Computed values

| compound | space group | functional | net spin moment [μB/atom] |
|---|---|---|---|
| VFe9Co2Si4 | Cmmm | r²SCAN | 1.2 |